Simulation summary

Task: estimate the DFT (PBEsol) result for NaIrTe2 [P63/mmc] (+0.75% biaxial strain in the (0001) plane).
Answer: calculated lowest direct bandgap 0.524 eV

Q: What does r2SCAN meta-GGA give for Al2In4PSb5 [P3m1] (under biaxial strain of -3% in the (0001) plane)?
A: The E_strained − E_unstrained is 19.70 meV/atom and the avg. in-plane stress (+ = tension) is -3.473 GPa.